Simulation summary

niobium trialuminide (I4/mmm), Au in solid solution, rich limits set by the pure elements or spontaneous vacancies, ignoring other compounds; PBEsol on r2SCAN geometries (remark: the same calculation in r2SCAN missed its lab check); equilibrium activation energy for diffusion by the Al vacancy mechanism, relative to its most stable site (Nb-rich limit): 3.54 eV; activation energy for Al-vacancy-mediated diffusion at equilibrium under Al-rich conditions, referenced to the most stable site: 4.15 eV
nickel monoaluminide (Pm-3m), Ir in solid solution, rich limits set by the pure elements or spontaneous vacancies, ignoring other compounds; PBEsol on r2SCAN geometries (remark: the same calculation in r2SCAN missed its lab check; this route is in doubt); equilibrium activation energy for diffusion by the Al vacancy mechanism, relative to its most stable site (Ni-rich limit): 3.22 eV; activation energy for Al-vacancy-mediated diffusion at equilibrium under Al-rich conditions, referenced to the most stable site: 6.57 eV
Ru2Al3 (I4/mmm), dissolved Ir, rich limits set by the pure elements or spontaneous vacancies, ignoring other compounds; RPBE on r2SCAN geometries (remark: the same calculation in r2SCAN missed its lab check; this route is in doubt); equilibrium activation energy for diffusion by the Al vacancy mechanism, relative to its most stable site (Ru-rich limit): 3.71 eV; activation energy for Al-vacancy-mediated diffusion at equilibrium under Al-rich conditions, referenced to the most stable site: 7.64 eV